According to HISS, B_Si at a Si dangling-bond site backed by three C atoms near the SiO$_2$/4H-SiC{0001} interface (depth 0.8 Å in the 4H-SiC, SiO$_2$ on Si-face (0001), interface 1) (remark: one site in one model; shallow levels aren't counted) has a stable charge across the gap of 4H-SiC of 0.00 e.